DFT results

| crystal | space group | system | method | remark | result |
|---|---|---|---|---|---|
| BaSr2S3 | Immm | - | PET-OMat-S (machine-learned potential) | - | ΔHf -2.12 eV per atom |
| Pb2Cd2SSe3 | Pm, no. 6 | - | r2SCAN | - | hole effective mass (harmonic mean over directions) 0.492 m0 |
| KNa2Au3BiSb | R3m | - | HSE06 | - | calculated bandgap energy 0.44 eV |
| Cd3Hg3S2Se4 | P3m1, no. 156 | - | PET-OMat-S (machine-learned potential) | - | polycrystalline shear modulus in the Voigt-Reuss-Hill approximation 14.99 GPa; aggregate Young's modulus Y (VRH) 40.51 GPa; second-order elastic constant C11 66.37 GPa; second-order elastic constant C12 38.31 GPa; second-order elastic constant C13 31.17 GPa; second-order elastic constant C33 75.41 GPa |
| SrLaZnNbO6 | P1, no. 1 | - | HSE06 | doubtful | volume 12.8 Å3/atom |
| CaAu2Te2 | P-3m1, no. 164 | - | optB88-vdW | doubtful: it includes the strain energy of another functional's geometry | ΔHf -0.51 eV per atom |
| SnY3C | Pm-3m | - | PBEsol | - | average DOS within approximately ±0.2 eV of the Fermi level 0.425 states/eV per atom; ħω_p (directional average) 3.109 eV; orientationally averaged ρλ figure of merit 22.87 10⁻¹⁶ Ω m² |
| RhIn6 | P4/mmm, no. 123 | - | SevenNet-0 (machine-learned potential) | doubtful: it relaxed to a cell whose proportions differ from the given one's by over 8% | volume 25.2 Å3/atom |
| KScS2 | R-3m, no. 166 | - | RPA@r2SCAN | - | ΔHf -2.10 eV per atom |
| Co2AlGe2 | P-3m1, no. 164 | on the lattice of Co2AlSi2 | r2SCAN | - | electron-phonon resistivity at 300 K 8.9 μΩ-cm |
| 3R-copper(I) gallium oxide | - | -0.8% uniaxial strain along [0001] | PBEsol | - | energy relative to the unstrained structure 0.979 meV/atom; σ (uniaxial, tension positive) -3.439 GPa |
| BiSbSTe2 | C2/m | - | r2SCANh | - | calculated bandgap energy 0.41 eV |
| Sn2Ge2Se3Te | Pm, no. 6 | +1.5% uniaxial strain along [010] | r2SCAN+rVV10 | - | calculated minimum direct energy gap 0.744 eV |
| SbInF6 | R-3 | - | HSE06 | doubtful: it relaxed to a cell whose proportions differ from the given one's by over 8% | me* 0.50 m0 |
| BeAl2Te4 | I-4 | - | r2SCAN | - | lowest optical phonon frequency at Γ (imaginary shown as negative) 74.95 cm^-1; lattice thermal conductivity (κxx + κyy + κzz)/3 at 300 K 9.769 W/(m K); lattice thermal conductivity perpendicular to the c axis at 300 K 9.734 W/(m K); lattice thermal conductivity κL along c at 300 K 9.841 W/(m K); lattice thermal conductivity (κxx + κyy + κzz)/3 at 300 K with one isotope per element 10.62 W/(m K) |
| Ga2Al2Te3SSe2 | P1, no. 1 | - | HSE06 | - | me* 0.31 m0 |
| FePt2Ni | P4/mmm, no. 123 | -2.25% uniaxial strain along [001] | MACE-MPA-0 (machine-learned potential) | - | lowest optical phonon frequency at Γ (imaginary shown as negative) 111.4 cm^-1 |
| Cd2SnSSe2 | P3m1, no. 156 | - | HSE06 | - | me* 0.63 m0 |
| ZrGa2 | P6/mmm, no. 191 | - | HISS | without LO-TO splitting | ω_max(Γ) 310 cm^-1 |
| Mg3Hg2Se5 | I-4m2 | - | PBEsol+D3 | - | volume 26.8 Å3/atom |
| ZrTi2GeO8 | I-4, no. 82 | - | PBEsol0 | - | calculated minimum direct energy gap 5.008 eV |
| CaAl2C2 | P-3m1, no. 164 | - | r2SCAN | - | calculated bandgap energy 1.11 eV |
| HfS (hafnium monosulfide) | P63/mmc, no. 194 | - | HSE06 | - | lowest optical phonon frequency at Γ (imaginary shown as negative) 124.7 cm^-1 |
| NbNi4 | I4/m, no. 87 | - | PET-OMat-S (machine-learned potential) | - | second-order elastic constant C44 105.4 GPa; Poisson's ratio νH in the Hill approximation 0.346; longitudinal wave speed cL in a polycrystal 5.696 km/s; aggregate shear-wave velocity VS 2.765 km/s; ΘD (elastic) 402.7 K |